Task: estimate the r²SCAN+rVV10 result for an F atom (bonded to Ge of the surface; accepting an H bond from F) of reacted F2 (split into HF (with H from the slab, with no bond to the surface) and F (on Ge)) on Ge(100)-(2×1):H with H–Ge–Ge–H dimers (θ = 0.78 nm⁻²) (remark: other products may be lower).
Answer: d(F–Ge_surf) 1.81 Å, H···acceptor distance of the hydrogen bond accepted from F 1.60 Å and z coordinate relative to the highest non-hydrogen atom of the slab without adsorbate 1.5 Å